First-principles data

LDA predicts that CoSnSi (space group F-43m) (on the lattice of CoAlSi) has a theoretical band gap of 0.0 eV.
PBEsol predicts that Ge1 Ni1 Ta1 (space group P-6m2, #187) has a theoretical band gap of 0.0 eV.